First-principles data

YCo (space group R-3m) by r2SCAN → formation enthalpy -0.1 eV/atom
Na3Sm2Ru3O12 (space group P-1) by HSE06 → formation enthalpy -1.7 eV/atom
Os2Si3 (space group P-3m1) by r2SCAN → formation enthalpy -0.2 eV/atom; vs experiment: Os2Si3 (Pbcn): formation enthalpy = -49.5 kcal/mol (298 K)
TaBO4 (space group I4_1/a) by r2SCANh → formation enthalpy -2.7 eV/atom
inverse Heusler Mn2CoSi by r2SCAN+rVV10 → formation enthalpy -0.3 eV/atom
NbFeSb (space group P6_3mc) by r2SCAN → formation enthalpy 0.0 eV/atom
Mo2SiSe6 (space group P2) by r2SCAN+D4 → formation enthalpy -0.6 eV/atom
Ti2CrH6 (space group Fm-3m) by r2SCAN → formation enthalpy -0.3 eV/atom